crystal & symmetry & functional & lowest optical-branch frequency at the BZ center (negative for an imaginary mode) [cm⁻¹] \\
\hline
GaAl3P3Sb & No. 38 & MACE-MPA-0 (machine-learned potential) & 63.88 \\